Simulation summary

When La$_3$RhAl (C2/m, No. 12) is calculated with r²SCAN, the modulus of rigidity (G) is 15.7 GPa, the Young modulus is 41.9 GPa, the Poisson's ratio σ is 0.34, the theoretical density is 6.29 g/cm³, the inverse volume compressibility is 42.3 GPa and the universal anisotropy factor A$_U$ is 1.5.